Computed values

rev-vdW-DF2 run on pristine W(110), ordered monolayer of the alkyne C6H10 (R-C≡CH → RCC* + ½ H2, R = butyl), molecules packed at 4.04 per nm², 2 to a cell finished: number of gauche dihedrals in the tail chains = 0 per cell, avg. no. of bonds to substrate = 6 per molecule, average C–W bond length (molecule–surface) = 2.22 Å
rev-vdW-DF2 run on uncoated TiN(100) substrate, ordered monolayer of the alkyne C14H26 (R-C≡CH → RCC* + ½ H2, R = dodecyl), molecules packed at 3.74 per nm², 1 to a cell finished: number of gauche dihedrals in the tail chains = 0 per cell, avg. no. of bonds to substrate = 1 per molecule, adsorbate carbon to surface titanium bond length = 2.07 Å
rev-vdW-DF2 run on clean anatase TiO₂(101) surface, ordered monolayer of the phosphonic acid C18H39O3P (R-PO(OH)2 → RPO3H* + H*, R = octadecyl, H* on a surface anion), molecules packed at 2.58 per nm², 1 to a cell finished: number of gauche dihedrals in the tail chains = 0 per cell, avg. no. of bonds to substrate = 2 per molecule, average O–Ti bond length (molecule–surface) = 2.04 Å
rev-vdW-DF2 run on bare (001) surface of the monoclinic polymorph of HfO₂, ordered monolayer of the carboxylic acid C11H5F17O2 (R-COOH → RCOO* + H*, R = 1H,1H,2H,2H-perfluorodecyl, H* on a surface anion), molecules packed at 1.9 per nm², 1 to a cell (remark: includes a rearrangement of the surface) finished: number of gauche dihedrals in the tail chains = 0 per cell, avg. no. of bonds to substrate = 2 per molecule, average O–Hf bond length (molecule–surface) = 2.17 Å
rev-vdW-DF2 run on hydroxylated α-Al₂O₃(0001) (15.3 bridging OH/nm²), ordered monolayer of the silanetriol C4H12O3Si (O-H* + R-Si(OH)3 → O-Si(OH)2R* + H2O, R = butyl), molecules packed at 3.41 per nm², 2 to a cell (remark: the silanes aren't cross-linked) finished: number of gauche dihedrals in the tail chains = 0 per cell, avg. no. of bonds to substrate = 1 per molecule, average Si–O bond length (molecule–surface) = 1.67 Å
rev-vdW-DF2 run on bare (-111) surface of the monoclinic polymorph of ZrO₂, ordered monolayer of the thiol C11H24S (R-SH → RS* + H*, R = undecyl, H* on a surface anion), molecules packed at 2.25 per nm², 1 to a cell finished: number of gauche dihedrals in the tail chains = 0 per cell, avg. no. of bonds to substrate = 2 per molecule, average S–Zr bond length (molecule–surface) = 2.75 Å
rev-vdW-DF2 run on bare Mo(110), ordered monolayer of the phosphonic acid C8H19O3P (R-PO(OH)2 → RPO3* + H2, R = octyl), 4.09 molecules per nm², 2 per cell finished: number of gauche dihedrals in the tail chains = 0 per cell, avg. no. of bonds to substrate = 3.5 per molecule, average O–Mo bond length (molecule–surface) = 2.13 Å
rev-vdW-DF2 run on pristine Ru(0001), ordered monolayer of the thiol C8H18S (R-SH → RS* + ½ H2, R = octyl), molecules packed at 3.97 per nm², 1 to a cell finished: number of gauche dihedrals in the tail chains = 0 per cell, avg. no. of bonds to substrate = 3 per molecule, average S–Ru bond length (molecule–surface) = 2.35 Å
rev-vdW-DF2 run on pristine Cu(111), ordered monolayer of the thiol C11H24S (R-SH → RS* + ½ H2, R = undecyl), molecules packed at 4.55 per nm², 1 to a cell (remark: without the metal adatoms that real thiolates bind) finished: number of gauche dihedrals in the tail chains = 0 per cell, avg. no. of bonds to substrate = 2 per molecule, average S–Cu bond length (molecule–surface) = 2.29 Å
rev-vdW-DF2 run on bare Co(0001), ordered monolayer of the phosphonic acid C11H25O4P (R-PO(OH)2 → RPO3H* + ½ H2, R = 11-hydroxyundecyl), 3.17 molecules per nm², 1 per cell finished: number of gauche dihedrals in the tail chains = 0 per cell, avg. no. of bonds to substrate = 2 per molecule, average O–Co bond length (molecule–surface) = 2.00 Å
rev-vdW-DF2 run on pristine Au(111), ordered monolayer of the thiol C4H10S (R-SH → RS* + ½ H2, R = butyl), molecules packed at 4.58 per nm², 1 to a cell (remark: without the metal adatoms that real thiolates bind; without the herringbone reconstruction) finished: number of gauche dihedrals in the tail chains = 0 per cell, avg. no. of bonds to substrate = 2 per molecule, average S–Au bond length (molecule–surface) = 2.48 Å